Simulation summary

(001) CuIn₂Sb₂ surface (P2₁/c, no. 14), 8.4 Å thick layer by r²SCAN+D4+SOC => WF 4.15 eV
(101) Ti₄IrAu surface (P4/mmm, no. 123), 11.6 Å thick layer by r²SCAN+SOC => WF 3.24 eV
MgZrSb2 (P-3m1), (10-10) surface, 3.5 Å film by HSE (remark: doubtful: this k-mesh is coarse for a metal) => WF 4.48 eV
(101) Sc₅ZrIn₄ surface (P4/mmm, no. 123), 9.7 Å thick layer by r²SCAN+SOC => WF 3.52 eV
(112̄0) ordered In₀.₅Ga₀.₅As surface (R3̄m, no. 166), 3.9 Å thick layer by HSE => WF 4.77 eV
Ti4InGeC2 (P-6m2), (11-20) surface, 6.2 Å film by GGA-PBEsol => WF 3.43 eV
(010) RuBiSb surface (P2₁/c, no. 14), 10.2 Å thick layer by HSE12s => WF 4.62 eV
(110) FeCo₂Pt surface (P4mm, no. 99), 7.4 Å thick layer by HSEsol => WF 4.78 eV